| compound | case | method | remark | Cl 2p3/2 binding energy (referenced to the vacuum level of the adsorbate-free surface, calibrated to one measured line) [eV] |
|---|---|---|---|---|
| hydroxylated m-HfO2(-111) with terminal and bridging OH coverages of 2.3 and 2.3 nm⁻² | Cl atom (in C2H6ClSi; bonded to Si, and to Hf of the surface) of reacted SiMe2Cl2 (split into C2H6ClSi (on Hf and O) and Cl (on Hf)), surface coverage 0.76 nm⁻² | PBEsol ΔSCF on r²SCAN+rVV10 geometries | its lab check passed, but had no case like this; other products may be lower | 204.76 |